| compound | case | functional | remark | zinc-67 quadrupolar coupling C_Q [MHz] |
|---|---|---|---|---|
| reduced-density amorphous InGaZnO4 (ρ = 5.24 g cm⁻³) | Zn atom (bonded to 5 O; 3.21 Å from the defect) at an O vacancy holding one H (charge -1; as H on metal; the missing O was bonded to 1 Ga and 2 Zn; nearest metals Zn at 1.3 Å, Zn at 1.6 Å, Ga at 1.7 Å, In at 3.1 Å and Zn at 3.5 Å) | LAK on r2SCAN geometries | such values missed their lab check; a learned potential made the glass; metals trap two of the electrons, and in HSE06 such forms are almost never as stable as charge +1 | -12.1 |